Within r²SCAN, orthorhombic K<sub>2</sub>PbO<sub>3</sub> (Pnma, orthorhombic) is found to have a mean Bader effective charge Q<sub>B</sub> of K of 0.84 e, a mean Bader effective charge Q<sub>B</sub> of Pb of 1.91 e and a mean Bader effective charge Q<sub>B</sub> of O of -1.20 e.